[r²SCAN+rVV10] Bi3Te4 in R-3m, (0001) surface plane: work function Φ = 4.4 eV
[HSE06 hybrid DFT] Sr2LaAlO5 in Ima2: calculated direct gap E_g^dir = 5.52 eV
[r2SCAN meta-GGA] MgPt2Al2 in P-3m1, (02-21) surface plane: work function Φ = 4.0 eV
[r2SCAN meta-GGA] K2Ra2BaO4 in C2/m: density = 5.59 g/cc, formation energy ΔE_cp relative to the most competing phases = 16 meV per atom, cohesion energy = 4.11 eV atom⁻¹